Task: estimate the r2SCAN+rVV10 result for K3Sc3US8 (space group R-3m).
Answer: in-plane electron effective mass m*_ab 5.8 m₀

Task: estimate the r²SCAN result for Y2Zr2O5S2 (space group I4/mmm).
Answer: in-plane electron effective mass m*_ab 0.53 m₀ and c-axis electron effective mass 39 m₀